Formula, System, Functional, Remark, log10 of the uptake selectivity for Pt(111) over SiO₂ (ratio of rates) at 150 °C, log10 of the uptake selectivity for Pt(111) over SiO₂ (ratio of rates) at 250 °C, log10 of the uptake selectivity for Pt(111) over SiO₂ (ratio of rates) at 350 °C
clean Pt(111) vs. amorphous SiO₂ with 4.1 OH/nm², "initial uptake of HfCl4 after the inhibitor bis(dimethylamino)dimethylsilane (100 Pa; a full layer wherever it stays), precursor at 10 Pa", transition-state theory on optB88-vdW//r²SCAN+rVV10 (no better than guessing on published processes), "r2SCAN+rVV10 missed its lab check on sticking probabilities; first steps on ideal surfaces, not a film's selectivity; one patch of a glass that a learned potential made; the slab has a lower form; this approach missed its lab check on selectivity; uptake on Pt(111) may be too high; uptake on SiO2 is rough", 0.0, 0.4, 0.9